First-principles data

| compound | symmetry | case | functional | remark | result |
|---|---|---|---|---|---|
| Li4Fe4S4TeSe3 | P3m1 | - | DFT (r2SCAN) | - | density of states within about 0.4 eV of the Fermi level 0.570 states/eV per atom |
| As2CoLi2Mn | P-4m2, no. 115 | (001) surface, 18.7 Å film | DFT-PBE | doubtful | magnetic moment 0.23 μB per atom |
| ordered Sb2Se1.5S1.5 | - | ultrathin sheet | DFT (LDA) | - | ionization energy 5.27 eV |
| orthorhombic MgGeN2 | Pna21 | C substituting for N (site 2 of 2), 6.25% C | DFT (LDA) | - | lattice constant a 5.453 Å; lattice constant b 6.590 Å; lattice constant c 5.177 Å; mean distance from the doped site to its 4 nearest neighbours 2.023 Å; change in volume per atom 1.077 % |